Computed values

| Crystal | Space group | System | Functional | Remark | Result |
|---|---|---|---|---|---|
| methylated amorphous SiO₂ as a model for SiOCH, with 2.8 Si–CH₃ nm⁻² and 1.4 OH nm⁻² | - | reaction BuCCH → C6H9* + H* (by C-H scission, opening one of the surface's Si-O bonds; BuCCH = 1-hexyne), lateral cell area: 1.45 nm² | r²SCAN+rVV10 | one patch of a glass that a learned potential made; the slab may have a lower form | Bader partial charge on the reacting O atom in the transition-state structure -1.55 e; Bader partial charge on the reacting Si atom in the transition-state structure 3.31 e; Bader partial charge on the reacting C atom in the transition-state structure -0.23 e; Bader partial charge on the reacting H atom in the transition-state structure 0.52 e |
| Ti5Si3 | P63/mcm | randomly placed Ti vacancies, 6.2 per 100 lattice sites, or 10% of the Ti sites | PBEsol | - | minimum interatomic distance r_min for Si-Si pairs 2.65 Å; closest Si···Ti contact 2.48 Å; minimum interatomic distance r_min for Ti-Ti pairs 2.49 Å |
| gas-phase reaction [SnBr2]2 → 2 SnBr2 | - | - | ωB97M-V//PBE0-D3(BJ) | - | enthalpy change of dissociation at 298 K 105.8 kJ mol⁻¹; free energy change ΔG for the reaction at 298 K, 1 bar 54 kJ mol⁻¹; free energy change ΔG for the reaction at 500 K, 1 bar 15 kJ mol⁻¹; free energy change ΔG for the reaction at 700 K, 1 bar -24 kJ mol⁻¹ |
| gas-phase reaction Ti(NMe2)3 → Ti(NMe2)2 + NMe2 | - | - | a collision-limit estimate on CCSD(T)//PBE0-D3(BJ) | not checked against measurements | upper-limit estimate of log10(k∞ / s⁻¹) at T = 200 °C -20.8; upper-limit estimate of log10(k∞ / s⁻¹) at T = 300 °C -13.8; upper-limit estimate of log10(k∞ / s⁻¹) at T = 400 °C -8.8 |
| melt-quenched amorphous InGaZnO₄ (quench rate 3 K/ps) | - | O atom (of a hydroxyl; neighbours Ga at 1.94 Å (which has 6 O), Ga at 2.07 Å (5 O), Zn at 2.50 Å (5 O); H at 0.972 Å; 0.97 Å from the defect) at interstitial H (charge -1; as a hydroxyl; nearest metals Ga at 2.4 Å, Ga at 2.5 Å, Zn at 2.5 Å, Ga at 2.6 Å and In at 2.7 Å) | HSE06 on r²SCAN geometries | such values missed their lab check; a learned potential made the glass; metals trap two of the electrons, and in HSE06 such forms are almost never as stable as charge +1; includes a lasting rearrangement of the glass | oxygen-17 quadrupolar coupling C_Q -6.28 MHz; EFG asymmetry parameter η 0.60 |
| monoclinic HfO₂ | P2₁/c | Hg_Hf center, total magnetization (μB): 1 for q = -3, 0 for q = -4, metastable minimum for q = -4 | HSE06 | one charge is never the lowest (negative U); one vibration describes it poorly; such values missed their lab check | electron–phonon coupling strength (Huang–Rhys factor) in charge state -3, from the geometry of charge state -4 120; effective vibrational energy ħΩ of the charge -3 state along the -3/-4 configuration coordinate 14 meV; electron–phonon coupling strength (Huang–Rhys factor) in charge state -4, from the geometry of charge state -3 68; effective vibrational energy ħΩ of the charge -4 state along the -3/-4 configuration coordinate 18 meV |
| HfCl₄ on a Si(100)-(2×1) slab whose dimer atoms each carry one F | - | adsorbed without dissociation, 0.85/nm² | RPA+rSE@PBEsol//r²SCAN+rVV10 | not checked against measurements; at best metastable, as a reacted form is lower in r2SCAN+rVV10 | adsorption energy E_ads (negative = exothermic) -0.69 eV |
| M-phase (P21/c) Hf₀.₅Zr₀.₅O₂ (001) film with 6 layers of metal ions and vacuum on both sides | - | Hf planes alternating with Zr planes, NH₃ coverage: 2 per 27 Å² cell on each face | r²SCAN+rVV10 | not checked against measurements; sensitive to the arrangement of H | avg. bond length of NH₂ bound to 2 cations (higher-E_vac face) 2.28 Å; mean net charge per NH₂ from Bader analysis (bound to 2 cations, higher-vacuum-level face) -0.62 e; mean bond distance of NH₃ attached to 1 cation on the side with the higher vacuum level 2.47 Å; average NH₃ Bader charge on the termination with the higher vacuum level (species bound to 1 cation) 0.04 e; avg. O bond length (O CN = 2, higher-E_vac side) 2.04 Å; mean net atomic charge from Bader analysis for oxygen bonded to 2 cations at the surface with the higher vacuum energy level -1.29 e |
| a-HfF₄ | - | reaction Hf* + 4 F* + Zn(C2H5)2(g) → Hf vacancy + HfF3(C2H5)(g) + ZnF(C2H5)(g) at a top Hf atom (originally bonded to 6 F), lateral cell area of 1.39 nm² | HSE06-D3(BJ)//r²SCAN+rVV10 | r2SCAN+rVV10 missed its lab check on which materials etch; one site of one small amorphous model | ΔE_overall per atom removed 3.74 eV |
| fluorinated α-Al₂O₃(0001), with 15.3 bridging F per nm², after replacing 2.9 O per nm² by 2 F each | - | lateral cell area of 1.37 nm² | r²SCAN+rVV10 | a rebuilt layer, which a real surface needn't reach | HOMO level of the slab relative to vacuum -9.72 eV; absolute conduction band edge energy of the slab (vacuum scale) -2.73 eV |
| Hf_Si in PtSi(011) (Si termination, depth 1.9 Å) | - | shortest axis b, longest axis c | rev-vdW-DF2 | - | h_Hf above the clean-surface top atomic plane -1.97 Å; deviation of the hafnium atom from the regular lattice position 0.47 Å; distance from the hafnium atom to its nearest platinum neighbor 2.61 Å; distance from the hafnium atom to its nearest silicon neighbor 2.89 Å; AIM atomic charge q_Hf 1.71 e; largest shift in a host atom's position 0.89 Å |
| nitrogen incorporated in place of oxygen in an amorphous oxide of In, Ga and Zn in the atomic ratio 2:2:1 | - | charge +1, as N bonded to an O, with O bonded to Ga at 2.02 Å, In at 2.26 Å, and N bonded to Ga at 1.86 Å, Ga at 1.89 Å | r2SCAN | a learned potential made the glass | d(O–N) 1.511 Å; highest harmonic vibrational frequency of the defect atoms (host fixed) 829 cm-1; net Bader charge of that oxygen atom -0.88 e; net Bader charge of that nitrogen atom -0.99 e |
| the gas-phase dissociative electron attachment e⁻ + Ge2 → Ge⁻ + Ge | - | parent molecule: digermanium | ωB97M-V//ωB97X-D3(BJ) | not checked against measurements; an atom's spin-orbit lowering may be too small | thermochemical threshold Eth(0 K) 1.44 eV |
| RuO adsorbed on O-precovered Ru(0001) with 3.9 O atoms per nm² | - | simulation cell of 1.02 nm² in the surface plane | rev-vdW-DF2 | this method missed its lab check on clean surfaces | energy of formation from Ru(s), H₂O(g) and H₂(g) 1.96 eV; change in adsorption energy relative to the clean surface (positive = weaker binding) 0.74 eV |
| Al(CH₃)₂I* → Al(CH₃)I* + CH₃* on Mo(111) | - | - | r²SCAN+rVV10//rev-vdW-DF2 | the same calculation in rev-vdW-DF2 missed its lab check | activation energy from the adsorbed reactant 0.49 eV; Ea,app (from the gas-phase reactant) -3.53 eV |
| H interstitial near the Si₃N₄–Si(001) interface | - | z = 1.3 Å into a-Si₃N₄ (z = 0 at interface 2), nearest bonded atoms 1 N at q = +1 and 1 Si at q = -1 | TASK | one site in one model; one charge is only metastable; a lower state of another sort isn't counted; the defect moves or rebonds away from this site; the same calculation in HSE06 missed its lab check | thermodynamic transition level ε(+1/0) relative to the Si valence band maximum 2.30 eV |
| anatase TiO2 with 1 La for Ti and 1 interstitial H in 8 formula units | - | lowest arrangement found, stress-free, space group P1, the ideal anatase cell's axes a ≤ b | PBEsol on r²SCAN+rVV10 geometries | not checked against measurements | mean Z*aa(Ti) 6.16 e; site-averaged b-axis Born effective charge of titanium 5.80 e; mean Born effective charge Z*cc of Ti 5.41 e; mean Z*aa(La) 4.51 e; site-averaged b-axis Born effective charge of lanthanum 3.83 e; mean Born effective charge Z*cc of La 4.76 e |
| amorphous phase of In-Ga-Zn-O with 3:1:2 cation stoichiometry | - | O atom (bonded to 3 In and 1 Ga at 2.13 to 2.38 Å), quenched sample no. 2, free of defects | r²SCAN with semicore states | such values missed their lab check; a learned potential made the glass | oxygen-17 quadrupolar coupling C_Q 3.41 MHz |
| (100)-oriented TiO₂/SiO₂ superlattice in the rutile structure | - | 2 and 1 cation planes in turn, stress-free, space group Pnnm, the ideal rutile cell's axes | LDA | the same calculation in r2SCAN+rVV10 missed its lab check; undoped rutile TiO2 comes out much too soft | polar soft-mode frequency ωSM along a 166 cm-1; polar soft-mode frequency ωSM along b 211 cm-1; frequency of the c-polarised soft phonon 164 cm-1; proportion of the ionic dielectric response along a arising from the soft phonon 0.15; soft-mode fraction of the ionic dielectric tensor component ε_ion,bb 0.16; proportion of the ionic dielectric response along c arising from the soft phonon 0.73 |
| fluorosilicate glass (SiOF) with 7% F (modelled as Si36F8O68) | - | reaction Si-O + H2O → Si-OH + H-O of one molecule with one Si-O bond, at one 1.63 Å bond picked for a low transition state and for a low product, with the attacked Si bonded to 4 O, and the leaving O to 2 Si at an angle of 123° to the bond | r²SCAN+rVV10 | the glass is a bond-switching model | ΔE_ZPE (free gas + empty glass → pre-reactive complex) 0.09 eV; ZPE correction to the TS energy (relative to the gas-phase molecule and the empty glass) 0.01 eV; change in zero-point energy on reaction (from the free molecule and the empty glass) 0.11 eV |
| YPdTl | P6̄2m | structure optimized with r2SCAN | PBEsol | - | average Fermi velocity 4.16 ×10⁵ m/s |
| gaseous Ge(O)Me | - | name: methyloxogermanium | ωB97M-V//ωB97X-D3(BJ) | - | E(anion, optimized) − E(anion, neutral geometry) -0.21 eV |
| H₂S adsorbed on GaN(101̄0), with one F on each top Ga and one H on each top N | - | adsorbed without dissociation, 1.01/nm² | r²SCAN+rVV10 | - | shortest N-H···S hydrogen bond length, from surface H to acceptor S 2.56 Å; maximum change in S–H bond length upon adsorption 0.004 Å |
| splitting of the germanium–hydrogen bond of GeH(SiH₃)₂–H (a cluster mimicking SiGe) by HF dissolved in water | - | adduct-free direct pathway, 1 M etchant, 3 added explicit waters | r²SCAN-D4/SMD//B3LYP-D4 | this method missed its lab check; the change with temperature is unreliable; ωB97M-V's barriers for Ge and SiGe are far above those from measured etch rates | lg(k/s⁻¹) per bond from Eyring theory at 80 °C and c(etchant) = 1 mol/L -7.9 |
| gaseous Ta(NtBu)Br3 | - | - | PBE0-D3(BJ) | - | dipole moment 2.13 D; HOMO level -7.75 eV; calculated HOMO-LUMO separation 5.52 eV; zero-point vibrational energy 339.2 kJ mol⁻¹; standard entropy S° at 298 K 509 J/(mol K); ω of the strongest IR band (harmonic) 1343 cm-1 |
| gas-phase dissociative ionization e⁻ + ScCl3(SMe2) → ScCl2(SMe2)⁺ + Cl + 2 e⁻ | - | - | B2GP-PLYP-D3(BJ)//ωB97X-D3(BJ) | not checked against measurements | thermochemical threshold Eth(0 K) 11.37 eV |
| TiF* → Ti* + F* step on the mixed N–Ti-terminated TiN(100) slab | - | - | RPBE//rev-vdW-DF2 | - | activation energy from the adsorbed reactant 1.42 eV |
| the gas-phase reaction Al(CH3CH(CH2)CH3)2(CH2CHCH2) → Al(CH3CH(CH2)CH3)(CH2CHCH2)(CH3) + CH3CHCH2 | - | - | ωB97M(2)//PBE0-D3(BJ) | not checked against measurements | molar enthalpy of reaction at 298 K 78.0 kJ mol⁻¹ |
| SiO2 on Si(001) | - | Si dangling bond (backed by three Si, a model of the Pb1 centre) near the interface, 0.6 Å into the Si from interface 2, total charge 0, reaction: Si-H + HF → Si-F + H2 | HISS | one path at one site in one model; the products have a lower arrangement; not checked against measurements | reverse barrier 2.14 eV; reaction energy ΔEr (EFS − EIS) -0.38 eV |
| gaseous ZrCpCl2 | - | name: dichloro(cyclopentadienyl)zirconium | binary-encounter-Bethe (BEB) theory on Hartree-Fock orbitals with an ωB97M-V threshold | not checked against measurements; Hartree-Fock's electronic state may differ from DFT's | total electron-impact ionization cross section at 50 eV 19.7 Å²; total electron-impact ionization cross section at 70 eV 20.7 Å²; total electron-impact ionization cross section at 100 eV 20.0 Å²; total electron-impact ionization cross section at 200 eV 15.7 Å²; total electron-impact ionization cross section at 500 eV 9.14 Å²; total electron-impact ionization cross section at 1000 eV 5.52 Å² |
| zincblende BN | - | Bᵢ center, charge +2, spin 1/2, about C3v symmetry, nucleus: B with 4 N at 1.55 to 1.59 Å, 2.48 Å from the atom with the most spin | r²SCAN on HSE06 geometries | this charge is never the stable one | ¹¹B nuclear quadrupole coupling eQV_zz/h -0.43 MHz; net spin within the atom's Voronoi cell 0.015 electrons |
| gas-phase dissociative electron attachment e⁻ + GeCl4(NHMe2) → GeCl3(NHMe2)⁻ (as loosely held pieces) + Cl | - | - | PBE0-D3(BJ)//ωB97X-D3(BJ) | not checked against measurements | thermochemical threshold Eth(0 K) -0.01 eV |